| crystal | space group | system | method | remark | result |
|---|---|---|---|---|---|
| As<sub>2</sub>Se<sub>3</sub> | C2/m | Sb-on-Se substitution, at the 4i position with 3 As nearest neighbours at 2.58 Å on average | DD-RSH-CAM | may be too deep; this method missed its lab check | transition level above valence band (+1/-1) 0.35 eV; transition level below conduction band (+1/-1) 0.59 eV |
| uncovered (110) face of tungsten | - | surface W atom (bonded to 10 W, and to Si of the adsorbate; 0.1 Å above the adsorbate-free surface's top heavy atom) beside the adsorbed product of the step SiH2Cl2 → SiH2Cl* + Cl*, adsorbed at an areal density of 0.88/nm² | r2SCAN on r2SCAN+rVV10 geometries | the product may have lower forms | Bader charge of W (ground state) 0.08 e; Bader charge of W (with the core hole, counting its charge) -0.53 e |
| oxygen vacancy (V_O) in amorphous InGaZnO<sub>4</sub> quenched at 270 K/ps | - | independent structural model 8 with 168 atoms | r2SCAN + transition-state theory | a learned potential made the glass; not checked against measurements; corrected for the glass's own relaxation | log10 of the defect's diffusivity in cm²/s (charge +2, at 100 °C) -18.8; log10 of the defect's diffusivity in cm²/s (charge +2, at 200 °C) -15.2; log10 of the defect's diffusivity in cm²/s (charge +2, at 300 °C) -12.9; log10 of the defect's diffusivity in cm²/s (charge +2, at 400 °C) -11.3 |
| antiparallel PtSe<sub>2</sub> bilayer at the midpoint of the sliding path from AbC AcB to AbC BaC | - | stacking written from the bottom layer up, anion sites capitalized | DFT (LDA) | not checked against measurements | energy relative to AbC AcB stacking 36.81 meV per unit cell; interlayer spacing between the facing atomic planes 2.805 Å |
| amorphous In-Ga-Zn-O (In:Ga:Zn = 1:1:2) | - | Zn atom (neighbours O at 1.84, 1.92 and 1.95 Å; nearest metal In at 2.89 Å; 2.16 Å from the defect) at an O vacancy (charge +1; the missing O was bonded to 1 In, 1 Ga and 2 Zn; nearest metals Ga at 1.7 Å, Zn at 2.2 Å, In at 2.4 Å, Zn at 2.9 Å and Ga at 3.2 Å) | DFT-r2SCAN | not checked against measurements; a learned potential made the glass; the isotropic part lacks core polarization; this form is never the stable one in HSE06 | isotropic ⁶⁷Zn hyperfine coupling 25.7 MHz; principal ⁶⁷Zn hyperfine value (smallest in size) 19.8 MHz; principal ⁶⁷Zn hyperfine value (middle in size) 21.8 MHz; principal ⁶⁷Zn hyperfine value (largest in size) 35.6 MHz |
| reaction HCOOH* → HCO* + OH* on Ru(0001) precovered with 1.9 (EtCp) per nm² | - | in-plane cell area 1.59 nm² | harmonic transition-state theory on optB88-vdW//rev-vdW-DF2 | the same calculation in rev-vdW-DF2 missed its lab check on clean surfaces' barriers; any barrier to entering the layer is left out | log10 of the reaction probability per collision from the gas (300 °C, if the layer doesn't block it) 0.0 |
| gaseous c-C3H6 | - | name: cyclopropane | binary-encounter-Bethe (BEB) theory on Hartree-Fock orbitals with an ωB97M-V threshold | not checked against measurements | total electron-impact ionization cross section at 100 eV 7.63 Å²; total electron-impact ionization cross section at 200 eV 6.02 Å²; total electron-impact ionization cross section at 500 eV 3.51 Å²; total electron-impact ionization cross section at 1000 eV 2.12 Å² |
| amorphous In-Ga-Zn oxide (In:Ga:Zn = 2:1:1) | - | O atom (bonded to 1 In, 2 Ga and 1 Zn; 3.95 Å from the defect) at interstitial H (charge -1; as H on metal; nearest metals Ga at 1.6 Å, In at 2.1 Å, Ga at 2.9 Å, Ga at 3.3 Å and Ga at 3.7 Å) | DFT-r2SCAN | such values missed their lab check; a learned potential made the glass; usually not the lowest form at this charge; includes a lasting rearrangement of the glass | quadrupole coupling C_Q of ¹⁷O 2.95 MHz; field-gradient asymmetry η 0.60 |
| Si | - | Mn at an interstitial site, charge 0, spin 3/2, about C3v symmetry, nucleus: Si with 4 Si at 2.32 to 2.35 Å, 4.8 Å from the atom with the most spin | r2SCAN on HSE06 geometries | - | net spin on the atom (in its Voronoi cell) 0.014 electrons |
| gaseous Se(NEtMe)(OH) | - | name: (ethylmethylamido)(hydroxo)selenium | PBE0-D3(BJ)//ωB97X-D3(BJ) | not checked against measurements | vertical ionization energy 8.41 eV; adiabatic electron affinity 0.33 eV; anion vertical detachment energy 1.96 eV |
| gas-phase reaction BCl2(NHiPr) → BCl2(NH2) + propene | - | - | CCSD(T)//PBE0-D3(BJ) | not checked against measurements | reaction enthalpy at 298 K 74.8 kJ/mol |
| zinc-blende SiGe | - | Ag-on-Si substitution, ordered alloy, lowest-energy configuration for each charge state | DFT-HSE06 | the spin is unsure; not checked against measurements | relaxation volume (charge +1, Fermi level at the valence band top) 8.1 Å³; relaxation volume (charge +1, Fermi level at the conduction band bottom) 5.2 Å³; slope of the formation energy with tensile biaxial strain in the (001) plane (charge +1, Fermi level at the valence band top) -55 meV/%; slope of the formation energy with tensile strain under uniaxial stress along [110] (charge +1, Fermi level at the valence band top, minimum over orientations) -54 meV/%; slope of the formation energy with tensile strain under uniaxial stress along [110] (charge +1, Fermi level at the valence band top, maximum over orientations) 1 meV/% |
| aqueous cleavage of the Hf-N bond of Hf(NH2)3-NHHf(NH2)3 (a cluster model of a nitrogen-rich nitride of Hf) by acid hydrolysis with H3O⁺ | - | hydrolysis reaction, 3 additional explicit waters, etchant concentration 1 mol/L | ωB97M-V/SMD//B3LYP-D4 | this method missed its lab check; the metal has fewer neighbors than in many solids, so may react far more easily than its film; the metal may hold too few waters; ωB97M-V's barriers on metals are below measured ones; forms with a further bridge, which can be much lower, were left out | Gibbs energy barrier at 25 °C (largest rise from the reactants or any minimum reached first) 35.9 kJ/mol; log10 of the Eyring rate per bond in s⁻¹ (25 °C, 1 mol/L of etchant) 6.5 |
| gaseous bis(cyclopentadienyl)dihydridotungsten (WCp2H2) | - | W atom (bonded to 2 H and 10 C), free molecule | r2SCAN ΔSCF on r2SCAN+rVV10 geometries | its lab check passed, but lacked some of these elements; its calibration, in a metal, may not carry over; less sure for a transition metal in a compound | core-level W 4f7/2 binding energy (from the vacuum level, calibrated to one measured line) 37.09 eV |
| amorphous Al2O3 with 7.2 OH per nm², carrying the product of MoF6 → MoF5* + F* (with one of the surface's O pulled off it and onto the Mo in the product's settled form, so that the unit has no bond to the surface) | - | reaction MoOF5* + H2 → MoHF5(OH)*, A = 1.11 nm², P = 10 Pa | transition-state theory on rev-vdW-DF2//r2SCAN+rVV10 | not checked against measurements; one patch of a glass that a learned potential made; the precursor's own reaction is doubtful; the slab has a lower form; with estimated vibrations | log10 of the rate constant of the reaction from the adsorbed state in s⁻¹ (250 °C) -10.7 |
| CF<sub>2</sub> adsorbate on a clean bixbyite Y<sub>2</sub>O<sub>3</sub>(111) slab | - | coverage 0.52 per nm², reacted: split into CO (with O from the surface, on Y) and 2 × F (on Y), 2 C-F bonds opened | r2SCAN+rVV10 | not checked against measurements; other products may be lower | reactive adsorption energy from the gas (negative if exothermic) -5.88 eV |
| gaseous OsF4 | - | name: osmium tetrafluoride | ωB97M-V//ωB97X-D3(BJ) | not checked against measurements; a ground state's spin is unsure | vertical ionization energy 11.75 eV; adiabatic ionization energy 11.33 eV; vertical electron affinity 3.97 eV; adiabatic electron affinity 4.09 eV |
| HfZrO4 | Pc | Cu on Hf's site, net spin 4 μB at charge +1 and 3 μB at charge 0 | HISS + one-dimensional multiphonon theory with HSE06 coupling | one charge is never the lowest (negative U); the same atoms are lower as another defect; the spin is unsure; a real capture probably passes through an excited state; the host also self-traps holes; such values missed their lab check badly, and real capture can be far faster | direct multiphonon capture cross-section at 300 K (hole capture at charge 0) 2.8e-15 cm² |
| tetragonal MgF<sub>2</sub> | - | P at an interstitial site, at the chemical-potential limit giving the lowest formation energy, Δμ(P) = 0 eV (elemental reference) | r2SCAN with HSE06 band edges | a lower state may be missing; an unsure finite-size correction; not checked against measurements | formation energy with Fermi level at valence band top (charge +5) -11.38 eV; formation energy with Fermi level at valence band top (charge +3) -6.62 eV; formation energy with Fermi level at valence band top (charge +2) -2.97 eV; formation energy with Fermi level at valence band top (charge -3) 30.29 eV |
| amorphous In-Ga-Zn-O (In:Ga:Zn = 2:3:1) | - | O atom (bonded to 1 In, 1 Ga and 1 Zn; 2.59 Å from the defect) at interstitial H (charge -1; as H on metal; nearest metals Ga at 1.8 Å, In at 2.0 Å, Ga at 2.8 Å, Ga at 3.0 Å and Ga at 3.2 Å) | DFT-r2SCAN | such values missed their lab check; a learned potential made the glass; usually not the lowest form at this charge | quadrupole coupling C_Q of ¹⁷O 4.80 MHz; field-gradient asymmetry η 0.60 |
| gas-phase reaction AlHI2 → AlI2 + H | - | - | CCSD(T)//PBE0-D3(BJ) | not checked against measurements | bond dissociation enthalpy at 298 K 336.8 kJ/mol |
| bare RuAl(110) | - | surface Ru atom (bonded to 6 Al and 4 Ru, and to 2 Cl of the adsorbate; 0.2 Å above the adsorbate-free surface's top heavy atom) beside reacted NbCl5 (split into Cl3Nb (on Al and Ru) and 2 × Cl (on Al and Ru)), coverage 1.00 per nm² | r2SCAN ΔSCF on r2SCAN+rVV10 geometries | its lab check passed, but had no case like this; its calibration, in a metal, may not carry over; other products may be lower | core-level Ru 3d5/2 binding energy (from the Fermi level, calibrated to one measured line) 278.84 eV |
| the third transition state in the aqueous cleavage of the Si-N bond of Si(NH2)3-N(SiH3)2 (a cluster model of silicon nitride) by water (helped by H2PO4⁻) | - | 3 further explicit waters, etchant at 1 mol/L, associative path; at this point: H transfer | ωB97M-V/SMD//B3LYP-D4 | - | Si-N Wiberg bond order (bond to the leaving group) 0.56; intrinsic atomic orbital charge on the central Si 1.70 e; intrinsic atomic orbital charge on the leaving N -1.21 e |
| gaseous HfCl3⁻ | - | anion of: hafnium trichloride | ωB97M-V//ωB97X-D3(BJ) | - | ground-state spin multiplicity 1 |